Q: What does HSE06+D3(BJ) give for a 2D form of monoclinic Hf2Zr2VSe10 (#12) (2 layers)?
A: The net magnetic moment μ is 0.07 μB/atom.

Task: estimate the DFT (PBEsol) result for a (110) film of PtHg (about 8 Å thick, with Mn for the outermost Hg).
Answer: net magnetic moment μ 1.19 μB/atom

Q: What does HSE06 hybrid DFT give for CrSbS3 (Pnma)?
A: The net magnetic moment μ is 0.60 μB/atom.

Task: estimate the HSE06 hybrid DFT result for tetragonal IrCo2Pt (#129) (remark: doubtful: the result may owe much to the strain of another method's geometry).
Answer: net magnetic moment μ 1.41 μB/atom